α-cristobalite SiO2(101) with 4.9 single silanols per nm², C atom (in C4H15HfN2O3Si; bonded to 3 H and N; C-N 1.45 Å) of the adsorbed product of the step Hf-O-H* + SiH(NMe2)3 → Hf-O-SiH(NMe2)2* + HNMe2 (earlier: HfCl4 binds at O-H and loses Cl as HCl, then H2O replaces the grafted group's Cl with OH, releasing HCl (three times)), coverage 0.61 per nm²
functional: PBEsol ΔSCF on r²SCAN+rVV10 geometries
remark: not checked against measurements; the product may have lower forms
core-level C 1s binding-energy shift (relative to C bonded to 3 H and N in gaseous SiH(NMe2)3): -0.15 eV

O vacancy binding two H atoms in amorphous In-Ga-Zn-O (In:Ga:Zn = 1:3:2)
functional: HSE06 (relaxed in HSE06)
remark: a learned potential made the glass; not checked against measurements; the RPA puts such levels lower in energy
standard deviation over sites of the transition level (+2/0): 0.23 eV
standard deviation over sites of the transition level (+2/0, after any downhill hop at each charge): 0.33 eV

Al-Y compound Al$_{3}$Y [#194], native Al interstitial ($\mathrm{Al_{i}}$), most stable open-site configuration found, dumbbells excluded
functional: PBEsol + dilute-defect thermodynamics
remark: not checked against measurements
effective (Arrhenius) formation energy at 300 °C (stoichiometric crystal): 3.29 eV
effective (Arrhenius) formation energy at 300 °C (0.2 at.% excess Al): 2.89 eV
effective (Arrhenius) formation energy at 300 °C (0.2 at.% excess Y): 3.91 eV

gas-phase reaction ZnCl(NMe2) → ZnCl + NMe2
functional: a collision-limit estimate on ωB97M-V//PBE0-D3(BJ)
remark: not checked against measurements
log10 of an upper bound on the high-pressure rate constant in s⁻¹ (200 °C): -11.8
log10 of an upper bound on the high-pressure rate constant in s⁻¹ (300 °C): -6.5
log10 of an upper bound on the high-pressure rate constant in s⁻¹ (400 °C): -2.8

amorphous InGaZnO4 (cooled at 3 K/ps), Zn atom (bonded to 4 O; 3.76 Å from the defect) at an O vacancy holding two H (charge +2; as one H on metal and a hydroxyl; the missing O was bonded to 1 In, 1 Ga and 2 Zn; nearest metals Ga at 1.9 Å, Zn at 2.1 Å, Zn at 2.5 Å, In at 2.6 Å and Ga at 3.5 Å)
functional: HSE06 on r²SCAN geometries
remark: such values missed their lab check; a learned potential made the glass; includes a lasting rearrangement of the glass
quadrupole coupling C_Q of ⁶⁷Zn: 28.3 MHz

single Cu adatom on one pseudomorphic layer of Pd grown on Ru(0001)
functional: RPBE
remark: not checked against measurements; the added element's arrangement is assumed
hopping diffusion barrier in the easiest direction: 0.080 eV

AlN(10$\bar{1}$0) with one NH$_{2}$ adsorbed at each top-layer Al site and one H at each top-layer N site, Al atom (in C3H9AlNO; bonded to O and N, and to 2 N of the surface) of the adsorbed product of the step N-AlMe(OiPr)* + NH3 → N-Al(NH2)(OiPr)* + CH4 (earlier: AlMe2(OiPr) monomer binds at N-H and loses Me as CH4), surface concentration Γ = 1.08 nm⁻²
functional: r²SCAN ΔSCF on r²SCAN+rVV10 geometries
remark: its lab check passed, but had no case like this; its calibration, in a metal, may not carry over; the product may have lower forms
core-level Al 2p3/2 binding energy (from the vacuum level of the adsorbate-free surface, calibrated to one measured line): 77.71 eV

NMe3 adsorbed on bare Si(100), with buckled dimers (p(2×2)), 0.85 intact molecules per nm²
functional: HSE06-D3//r²SCAN+rVV10
remark: the same calculation in r2SCAN+rVV10 missed its lab check
adsorption energy (negative if bound): -1.95 eV